## S10Sn4Zr [P-3m1, #164], +0.8% biaxial strain in the (0001) plane
PET-OMat-S+D3(BJ) (machine-learned potential) results
elastic strain energy: 1.376 meV atom⁻¹
mean in-plane normal stress in the tension-positive convention: 1.168 GPa

## BNbRe [Fmmm, #69], -1.5% uniaxial strain along [001]
SevenNet-l3i5 (machine-learned potential) results
elastic strain energy: 2.307 meV atom⁻¹
uniaxial normal stress (compression negative): -3.865 GPa

## Ca2ClN [R-3m, #166], -3% uniaxial strain along [0001]
PBEsol results
elastic strain energy: 5.349 meV atom⁻¹
uniaxial normal stress (compression negative): -3.071 GPa

## AlIn7N8 [Pm, #6], +1% biaxial strain in the (001) plane, other dimensions held
PET-OMAD-S (machine-learned potential) results
elastic strain energy: 2.906 meV atom⁻¹
mean in-plane normal stress in the tension-positive convention: 3.080 GPa

## Ba2O6SnTi [P4/mmm, #123], +4.5% biaxial strain in the (001) plane
PET-OMat-S (machine-learned potential) results
elastic strain energy: 43.24 meV atom⁻¹
mean in-plane normal stress in the tension-positive convention: 10.14 GPa

## MoS4Sn [P-6m2, #187], +3% uniaxial strain along [0001]
LDA results
elastic strain energy: 1.838 meV atom⁻¹
uniaxial normal stress (compression negative): 1.193 GPa

## F6SiTl2 [Fm-3m, #225], -3% biaxial strain in the (111) plane, other dimensions held
PET-OMAD-S (machine-learned potential) results
elastic strain energy: 5.498 meV atom⁻¹
mean in-plane normal stress in the tension-positive convention: -1.912 GPa

## HfO6SnZn2 [R3, #146], +1.6% biaxial strain in the (11-20) plane
PBEsol results
elastic strain energy: 4.813 meV atom⁻¹
mean in-plane normal stress in the tension-positive convention: 4.388 GPa

## O4TiZr [Pmn21, #31], +1.6% biaxial strain in the (010) plane, other dimensions held
PBEsol results
remark: doubtful
elastic strain energy: 7.567 meV atom⁻¹

## CoNiSi4 [P4/mmm, #123], +3% biaxial strain in the (001) plane
CHGNet 0.3.0 (machine-learned potential) results
elastic strain energy: 4.899 meV atom⁻¹
mean in-plane normal stress in the tension-positive convention: 2.095 GPa

## Ba3SnTi2O9 [P4/mmm], -0.5% biaxial strain in the (100) plane
PBE results
elastic strain energy: 0.643 meV atom⁻¹
mean in-plane normal stress in the tension-positive convention: -1.535 GPa

## Si5C3 [P-43m], +3% biaxial strain in the (001) plane
non-SCC DFTB (tight binding) results
elastic strain energy: 15.99 meV atom⁻¹
mean in-plane normal stress in the tension-positive convention: 5.705 GPa